Task: estimate the r2SCAN with semicore states result for an O atom (bonded to 1 Ga and 2 Zn at 1.91 to 2.01 Å) in amorphous InGaZnO4 (cooled at 270 K/ps) (defect-free, quenched sample 6) (remark: such values missed their lab check; a learned potential made the glass; the sign means little, as η is near 1).
Answer: C_Q (e²qQ/h) of ¹⁷O -2.99 MHz